DFT results

When defect complex of an oxygen vacancy and an added fluorine atom near the a-La2O3/a-SiO2 heterointerface (6.1 angstroms inside the La2O3 (amorphous) from interface 1) is calculated with HSE06 hybrid DFT (remark: one site in one model; includes a wider rearrangement of the stack; not checked against measurements), the energy gain on capture of a free F atom (positive if bound) without change of the charge state +1 is 6.95 eV and the binding energy Eb referenced to an isolated F atom, positive for a bound state, for the Fermi level at the conduction band minimum of amorphous La2O3 is 5.39 eV.